Computed values

We ran PET-OMat-S (machine-learned potential) on CaMnCr4Se8 [F-43m] (+1% uniaxial strain along [111], other dimensions held) and found that its lowest optical phonon at the zone centre (negative if imaginary) is 74.71 cm⁻¹.

When MgY2ScC [P4/mmm] is calculated with HSE06, the lowest optical phonon at the zone centre (negative if imaginary) is 122.0 cm⁻¹.

We ran PBEsol on Cd2BN2Cl [C2/c] and found that its lowest optical phonon at the zone centre (negative if imaginary) is 34.83 cm⁻¹, its mean electronic relative permittivity is 4.386 and its long-wavelength refractive index (mean over directions) is 2.094.

When Y8Si5C [I-4, #82] is calculated with PBEsol, the lowest optical phonon at the zone centre (negative if imaginary) is -37.31 cm⁻¹.

When BaMg4Pb2Si [P4/mmm, #123] is calculated with HSE06, the lowest optical phonon at the zone centre (negative if imaginary) is 35.44 cm⁻¹.

When YLu2ScO6 [P1] is calculated with PBEsol, the lowest optical phonon at the zone centre (negative if imaginary) is 86.62 cm⁻¹, the mean electronic relative permittivity is 4.256 and the long-wavelength refractive index (mean over directions) is 2.063.

We ran r2SCAN on HfSnO4 [Cmmm, #65] (at a pressure of 7.5 GPa) and found that its lowest optical phonon at the zone centre (negative if imaginary) is 95.78 cm⁻¹, its mean lattice thermal conductivity at 300 K is 36.83 W/(m K) and its mean lattice thermal conductivity at 300 K with a single isotope of each element is 37.58 W/(m K).

When Ga2AlN2As [P3m1, #156] is calculated with r2SCAN, the lowest optical phonon at the zone centre (negative if imaginary) is 78.07 cm⁻¹.

When Ag4O3 [I41/amd, #141] is calculated with MACE-MPA-0 (machine-learned potential), the lowest optical phonon at the zone centre (negative if imaginary) is 13.69 cm⁻¹.

We ran PBEsol on HfNbRuZn [I4/mmm, #139] and found that its lowest optical phonon at the zone centre (negative if imaginary) is 95.52 cm⁻¹.

We ran PET-OMat-S (machine-learned potential) on Mg5PdZn [P4/mmm, #123] and found that its lowest optical phonon at the zone centre (negative if imaginary) is 96.76 cm⁻¹.

We ran SevenNet-l3i5 (machine-learned potential) on NiSn [Cmcm, #63] and found that its lowest optical phonon at the zone centre (negative if imaginary) is 92.15 cm⁻¹.

When MgHgS2 [P3m1] (+1.5% uniaxial strain along [1-100]) is calculated with HSE06, the lowest optical phonon at the zone centre (negative if imaginary) is 25.72 cm⁻¹.

When MoP2 [Cmc21] (-1.5% uniaxial strain along [100]) is calculated with PET-OMat-S (machine-learned potential), the lowest optical phonon at the zone centre (negative if imaginary) is 179.8 cm⁻¹.

When SrNiF6 [R-3m, #166] (at a pressure of 4 GPa) is calculated with PET-OMAD-S (machine-learned potential), the lowest optical phonon at the zone centre (negative if imaginary) is -50.03 cm⁻¹.

When P4SeS [P-1] is calculated with r2SCAN+rVV10, the lowest optical phonon at the zone centre (negative if imaginary) is 58.67 cm⁻¹.

We ran LDA on NiSi [Pmmn, #59] and found that its lowest optical phonon at the zone centre (negative if imaginary) is 182.2 cm⁻¹.

We ran PBEsol on KTlSeS [Ima2, #46] and found that its lowest optical phonon at the zone centre (negative if imaginary) is 42.02 cm⁻¹.

We ran MACE-MPA-0 (machine-learned potential) on PbRuTeO6 [P312, #149] (at a pressure of 2.5 GPa) and found that its lowest optical phonon at the zone centre (negative if imaginary) is 76.35 cm⁻¹.

When FrCoF6 [R-3, #148] (same cell size and shape as FrRhF6) is calculated with PBEsol, the lowest optical phonon at the zone centre (negative if imaginary) is 29.75 cm⁻¹.

When FeZn2Cu [P4/mmm] is calculated with PBEsol, the lowest optical phonon at the zone centre (negative if imaginary) is 122.5 cm⁻¹.

When Y3CuZn3Si2 [P-62m] is calculated with PET-OMat-S (machine-learned potential), the lowest optical phonon at the zone centre (negative if imaginary) is 108.5 cm⁻¹.

We ran PBEsol on RhPt5 [Cmmm] (-3% biaxial strain in the (010) plane) and found that its lowest optical phonon at the zone centre (negative if imaginary) is 97.28 cm⁻¹.

We ran PBEsol on Ba4MgTe5 [R-3m] and found that its lowest optical phonon at the zone centre (negative if imaginary) is 33.84 cm⁻¹.

When Ba2TlAlO5 [Imma, #74] is calculated with r2SCAN, the lowest optical phonon at the zone centre (negative if imaginary) is -257.0 cm⁻¹.

We ran PET-MAD-S 1.6 (machine-learned potential) on TiTa4NbC6 [P3m1, #156] and found that its lowest optical phonon at the zone centre (negative if imaginary) is 70.47 cm⁻¹.

We ran r2SCAN on MnAl [P4/mmm, #123] (remark: doubtful) and found that its lowest optical phonon at the zone centre (negative if imaginary) is 304.6 cm⁻¹.

When VNi [P21/m, #11] (+1.6% uniaxial deformation along [010], cell otherwise fixed) is calculated with MEAM (force field), the lowest optical phonon at the zone centre (negative if imaginary) is 152.3 cm⁻¹.

When BaZnS2 [R-3m, #166] is calculated with PBEsol, the lowest optical phonon at the zone centre (negative if imaginary) is 78.53 cm⁻¹, the mean electronic relative permittivity is 3.739, the long-wavelength refractive index (mean over directions) is 1.934 and the birefringence (extraordinary less ordinary index) is 0.282.

When Ga5NAs4 [I-4, #82] is calculated with MACE-MPA-0 (machine-learned potential), the lowest optical phonon at the zone centre (negative if imaginary) is 85.99 cm⁻¹.

We ran PET-MAD-S 1.6 (machine-learned potential) on MoSi2-type Ti2Pd [I4/mmm, #139] (+0.75% (110) biaxial strain) and found that its lowest optical phonon at the zone centre (negative if imaginary) is 157.3 cm⁻¹.

When Ti2Ni [I4/mmm, #139] (+2.4% (001) biaxial strain, out-of-plane dimension fixed) is calculated with HSE06, the lowest optical phonon at the zone centre (negative if imaginary) is 151.5 cm⁻¹.